{"compound": "Pt₃Ag₂", "space_group": "P-3m1", "method": "r²SCAN", "avg. Im ε_inter for λ from 800 to 2500 nm": 43}
{"compound": "C₁₄H₁₀ClN₃O₃S", "space_group": "P-1", "method": "r²SCAN+rVV10", "principal component of the electric field gradient at the sulfur site [×10²¹ V/m²]": 20.4, "quadrupole asymmetry parameter for sulfur": 0.81, "magnitude of the S quadrupole coupling constant [MHz]": 34.2, "highest S NQR frequency [MHz]": 18.9, "principal component of the electric field gradient at the chlorine site [×10²¹ V/m²]": 35.5, "quadrupole asymmetry parameter for chlorine": 0.15}
{"compound": "AuSnP₂", "space_group": "C2/m", "method": "r²SCAN", "P 3p orbital occupancy per atom": 3.4, "occupied P 3p band centre relative to EF [eV]": -4.72}
{"compound": "Zn₂V₃O₈", "space_group": "C2/m", "method": "r²SCAN+U", "largest magnetic moment from the spin density integrated over an atomic sphere [Bohr magnetons]": 0.80}
{"compound": "LaPdGe2", "space_group": "Cmcm", "method": "r²SCAN", "avg. Im ε_inter for λ from 800 to 2500 nm": 30}
{"compound": "ZrV6Sn4", "space_group": "R-3m", "method": "r²SCAN", "Fermi-level density of states g(EF) in the presence of SOC [per eV per atom]": 0.44}
{"compound": "Nb₈Ir", "space_group": "Fmmm", "method": "r²SCAN", "elastic modulus c44 [GPa]": 59.5, "elastic modulus c55 [GPa]": 87.5, "elastic modulus c66 [GPa]": 41.9}
{"compound": "KPbGaTe₃", "space_group": "Cmcm", "method": "r²SCAN+rVV10", "occupied Ga 4s band center relative to the valence band maximum [eV]": -6.97, "Ga 4p orbital occupancy per atom": 1.9, "Te 5s orbital occupancy per atom": 1.7, "occupied Te 5s band center relative to the valence band maximum [eV]": -10.83, "Te 5p orbital occupancy per atom": 4.5, "occupied Te 5p band center relative to the valence band maximum [eV]": -2.19}
{"compound": "Zr2VPdN", "space_group": "P4/mmm", "method": "r²SCAN", "minimum V–N interatomic distance [Å]": 1.97, "minimum Zr–N interatomic distance [Å]": 2.23, "minimum Zr–Pd interatomic distance [Å]": 2.98}
{"compound": "K2Cu2MnCl6", "space_group": "C2/m", "method": "r²SCAN+U+rVV10", "ΔE to next VB (same spin) [eV]": 0.01}
{"compound": "Ba₂CuTeO₆", "space_group": "I4/mmm", "method": "r²SCAN", "principal component of the electric field gradient at the barium site [×10²¹ V/m²]": 0.55, "quadrupole asymmetry parameter for barium": 0.01, "magnitude of the Ba quadrupole coupling constant [MHz]": 3.13, "highest Ba NQR frequency [MHz]": 1.57, "principal component of the electric field gradient at the copper site [×10²¹ V/m²]": -16.5, "quadrupole asymmetry parameter for copper": 0.01}
{"compound": "HfMnZn4", "space_group": "F-43m", "method": "r²SCAN", "mean atoms-in-molecules (AIM) basin volume for Hf [Å3]": 15.7, "mean atoms-in-molecules (AIM) basin volume for Mn [Å3]": 15.1, "mean atoms-in-molecules (AIM) basin volume for Zn [Å3]": 14.7}